At the r²SCAN level, CaB2C [P42/mbc] shows an imaginary dielectric function ε_2 (interband only) at 0.5 eV of 33, an imaginary dielectric function ε_2 (interband only) at 0.75 eV of 26, an imaginary dielectric function ε_2 (interband only) at 1 eV of 16, an imaginary dielectric function ε_2 (interband only) at 1.25 eV of 12, an imaginary dielectric function ε_2 (interband only) at 1.5 eV of 8.6 and an imaginary dielectric function ε_2 (interband only) at 2 eV of 4.2.
According to r²SCAN, La2Au3Ge [Pmm2] has a 5d orbital population per La atom (occupied states) of 2.1, an occupied La 5d band centre relative to E_F of -2.81 eV, a 4f orbital population per La atom (occupied states) of 0.2, an occupied La 4f band centre relative to E_F of -2.11 eV, a 5d orbital population per Au atom (occupied states) of 9.6 and an occupied Au 5d band centre relative to E_F of -4.91 eV.
According to r²SCAN, BaCu3Si2 [C2/m, No. 12] has a mean Ba Bader volume of 27.6 Å3, a mean Cu Bader volume of 15.3 Å3 and a mean Si Bader volume of 20.0 Å3.
At the r²SCAN level, Zr2NiPd3Al2 [P3m1, No. 156] shows an imaginary dielectric function ε_2 (interband only) at 3 eV of 16 and an imaginary dielectric function ε_2 (interband only) at 5 eV of 7.8.
At the r²SCAN+rVV10 level, C14H18Cl2N6O6 [P-1, No. 2] shows a formation energy from the elements of -0.4 eV/atom.
According to r²SCAN, Ni2InSe3 [P-3m1, No. 164] has a magnetization M of 0.0 μB/atom.
At the r²SCAN level, NaBaB9O15 [R3c, No. 161] shows a d_NN(B–O) of 1.35 Å, a d_NN(Na–O) of 2.30 Å and a d_NN(Ba–O) of 2.83 Å.
At the r²SCAN+rVV10 level, YScSe3 [Imm2, No. 44] shows a mean Y Bader volume of 14.8 Å3, a mean Sc Bader volume of 11.0 Å3 and a mean Se Bader volume of 35.5 Å3.
According to r²SCAN+U, LiNpF6 [C2/m, No. 12] has an electric field gradient V_zz at Li of 0.00 ×10²¹ V/m².
At the r²SCAN level, Cu(BF4)F [C2/c, No. 15] shows a splitting between the top valence band and the next same-spin band of 0.57 eV.
According to r²SCAN+rVV10, C8H22I6N2Pb [P21/c, No. 14] has an electric field gradient V_zz at N of 1.33 ×10²¹ V/m², an EFG asymmetry parameter η at the N site of 0.30, an unsigned quadrupole coupling constant (QCC) of N of 0.657 MHz, a position of the highest-frequency peak in the nitrogen NQR spectrum of 0.543 MHz, an electric field gradient V_zz at Pb of -9.45 ×10²¹ V/m² and an EFG asymmetry parameter η at the Pb site of 0.74.
According to r²SCAN, CoRu4Ir4 [I4/mmm, No. 139] has a D(E_F) with spin-orbit interaction of 0.87 per eV per atom and an E_coh with spin-orbit coupling of 6.05 eV/atom.
According to r²SCAN+rVV10, TlMgBr2Cl [P4/mmm, No. 123] has an electron eff. mass (ab plane) of 0.38 mₑ and an electron effective mass along [001] of 0.29 mₑ.
According to HSE06, Mn3Cr2Ti(PO4)6 [P1] has a max abs(m) in Mn atomic spheres of 4.11 μB and a max abs(m) in Cr atomic spheres of 2.52 μB.
At the r²SCAN level, CuSb [P63/mmc, No. 194] shows a g(E_F) of 0.44 per eV per atom.
At the r²SCAN level, the 193Ir nuclear gamma resonance (NGR) spectrum of TiVMoIr [F-43m, No. 216] shows an Ir isomer shift δ (vs. Ir metal) of 1.66 mm/s and an electric quadrupole splitting at the iridium nucleus of 0.00 mm/s.